Computed values

Formula, Space group, Method, Log moment slope with log volume, Hydrostatic bulk modulus [GPa]
Y₂CoGe₂, No. 12, r2SCAN, 1.78, 92.0
Zr₄PdSi, No. 124, r2SCAN, 2.24, 129
FePd6Au2, C2/m, r2SCAN, 0.06, 177
YFe₂Al, No. 51, r2SCAN, 0.79, 88.8